DFT results

With DFT (PBEsol), we obtain for Fe$_{5}$Pb (P$\bar{3}$m1) a cell volume per atom of 13 Å³ per atom.
Calculations on C$_{3}$H$_{3}$IN$_{2}$O$_{3}$ (P2$_{1}$/m) (at 3 gigapascals) with r²SCAN+D3(BJ) yield a cell volume per atom of 11 Å³ per atom.